DFT results

crystal, space group, case, method, remark, ⁵³Cr quadrupolar coupling constant C_Q [MHz]
rutile TiO2, P42/mnm, "Cr on Ti's site, charge -1, spin 3/2, about D2h symmetry, nucleus: Cr with 6 O at 1.98 to 2.00 Å, part of the defect and with the most spin", PBEsol on HSE06 geometries, not checked against measurements, -2.52
ZrHfO4, "Pc, No. 7", "Hf-site Cr, polar orthorhombic phase, Hf and Zr in alternate (001) planes, charge -2, spin 2, about C1 symmetry, nucleus: Cr with 5 O at 2.05 to 2.28 Å, part of the defect and with the most spin", DD-PBE0 on HSE06 geometries, not checked against measurements, 22.4